DFT results

When rocksalt silicon carbide (Fm3̄m) is calculated with rSCAN, the density of states within about 0.2 eV of the Fermi level is 0.099 states/eV per atom and the energy relative to the zinc blende structure is 823.0 meV/atom.
We ran PBEsol on ordered InP₀.₅As₀.₅ (P4̄m2) and found that its lowest optical phonon at the zone centre (negative if imaginary) is 58.75 cm⁻¹.
When a 2D slab of molybdenum diselenide (MoSe₂) (+1% in-plane uniaxial strain perpendicular to the shortest lattice vector) is calculated with GFN1-xTB (tight binding), the lowest optical phonon at the zone centre (negative if imaginary) is 138.6 cm⁻¹.
We ran r2SCAN on Ga₂AlAs₂Sb (Imm2) and found that its longest distance from Ga to its first shell of neighbours is 2.607 Å.
When B1 magnesia (-1.5% equibiaxial strain in (111)) is calculated with PBEsol, the energy relative to the unstrained cell is 5.689 meV/atom and the mean in-plane stress, positive in tension is -6.331 GPa.
We ran SevenNet-l3i5 (machine-learned potential) on Zr10AlCd6Sn (P-31m) and found that its formation energy is -0.1 eV/atom.
When HfGeSi₄N₈ (Pm) is calculated with GFN1-xTB (tight binding), the calculated band gap is 2.1 eV.
When PdNi (Pm3̄m) is calculated with r2SCAN (remark: doubtful: it includes the strain energy of another functional's geometry), the energy relative to the C2/m structure is 47.36 meV/atom.